| Formula | Space group | Case | Functional | Remark | Result |
|---|---|---|---|---|---|
| LuGaAl2O6 | R3m | - | N12 | - | hole mass (harmonic mean over directions) 0.964 m_e |
| Ag2CdPbS2Se2 | Fmm2 | +3.6% shear strain between [100] and [010] | DFT-PBEsol | without LO-TO splitting | top optical phonon 265 cm-1 |
| TiWPtCu | Pmmm | - | DFT-PBEsol | - | phonon-limited resistivity at 300 K 16.8 μΩ cm |
| CsRbBr2 | R-3m | P = 3 GPa | HISS | - | calculated smallest direct gap 6.386 eV |